DFT results

Compound & Symmetry & Case & Method & Remark & Result & expt. \\
\hline
Ag4Si2SeSTe4 & Cm, no. 8 & - & B3LYP & - & calculated band-gap energy 1.59 eV & - \\
MoPt8(100) & I4/mmm, no. 139 & film 8.3 angstroms in thickness & SCAN+rVV10 & - & density of states within about 0.2 eV of the Fermi energy 1.008 states/eV per atom & - \\
CdZn3S4 & Cm, no. 8 & neutral S monovacancy (site 3 of 4), vs. pure elements, 32 atoms/cell & LDA & - & defect formation energy 4.34 eV & - \\
m-zirconium oxide(110) & - & film 10.9 angstroms in thickness & HSE & - & electron affinity 1.54 eV & ZrO2 (phase not stated): electron affinity = 2.07 eV \\
Fe2Ir & C2/m & (110) surface, 7.9 Å film & HISS & doubtful: it includes the strain energy of another functional's geometry & surface energy σ 2.26 J/m² & - \\
Mg6LaIn2 & P4/mmm, no. 123 & neutral La monovacancy, 36-site supercell & GGA-PBEsol & - & density of states within about 0.4 eV of the Fermi energy 0.448 states/eV per atom & - \\
HfSe5 & Cmcm, no. 63 & - & rev-vdW-DF2 & - & E_form -0.67 eV per atom & - \\
ScSeCl & - & neutral Sc monovacancy in a sheet, vs. pure elements, 36 atoms/cell & r2SCAN+D3(BJ)-ATM & doubtful: it includes the strain energy of another functional's geometry & defect formation energy 7.95 eV & - \\
HfTiFeIr & F-43m & neutral Hf vacancy, 32-atom cell & SCAN+rVV10 & doubtful & density of states within about 0.4 eV of the Fermi energy 0.493 states/eV per atom; spin polarisation in the vicinity of the Fermi level 19.07 %; maximum site-projected spin moment 1.676 μB & - \\
Cd3Zn2S3Te2(100) & I-4m2, no. 119 & film 6.3 angstroms in thickness & N12 & - & electron affinity 3.80 eV & - \\
AuCu5Sn6(11-20) & R-3, no. 148 & film 3.6 angstroms in thickness & r2SCAN+D3(BJ)-ATM+SOC & - & density of states within about 0.2 eV of the Fermi energy 0.549 states/eV per atom & - \\
Zr4Ag3(100) & I4/mmm, no. 139 & film 5.0 angstroms in thickness & LDA & - & density of states within about 0.2 eV of the Fermi energy 1.223 states/eV per atom & - \\